SevenNet-l3i5 (machine-learned potential) run on AgPAsN (No. 5), ordering with C2 symmetry, 36% of pairs unlike finished: formation energy = 0.1 eV atom⁻¹
PBEsol+D3 run on indium sulfide (No. 9), ε_[010] = -4.5%, uniaxial finished: conduction-band effective mass = 0.22 m_e
PBEsol run on Ga7As6Sb (No. 160) finished: formation energy = -0.3 eV atom⁻¹
PBEsol+SOC run on Mn-Pt-Au compound MnPtAu2 (No. 123) (remark: not the ground state) finished: magnetization M = 1.2 μB/atom
HSE06 run on AgCuSnTe3 (silver copper tin telluride) (No. 11) (remark: doubtful: it includes the strain energy of another functional's geometry) finished: formation energy = -0.1 eV atom⁻¹
PBEsol run on FeMnPtPd2Ni3 (No. 6), 4.5 GPa finished: electronic density of states near the Fermi level (within about 0.2 eV) = 0.948 states/eV per atom, spin polarization near the Fermi level = -48.34 %, maximum local spin moment = 3.371 μB
MACE-MPA-0 (machine-learned potential) run on Ba-Au-Ga compound BaAu3Ga (No. 107) finished: formation energy = -0.6 eV atom⁻¹
r2SCAN run on LaNiO3 (lanthanum nickel oxide) (No. 74), under biaxial strain of -4.5% in the (001) plane, other dimensions fixed finished: calculated energy band gap = 0.0 eV [experimental value: unstrained LaNiO3 (phase not stated): band gap 0 eV (metallic, no gap)]